r²SCAN on r²SCAN+rVV10 geometries run on uncovered (110) face of tungsten, surface W atom (bonded to 10 W, and to S of the adsorbate; 0.1 Å above the adsorbate-free surface's top heavy atom; one of 2 alike) beside intact adsorbed H2S, adsorbed at an areal density of 0.88/nm² (remark: at best metastable, as a reacted form is lower) finished: ground-state Bader charge of W = 0.12 e, Bader charge on core-ionised W, counting the hole's positive charge = -0.47 e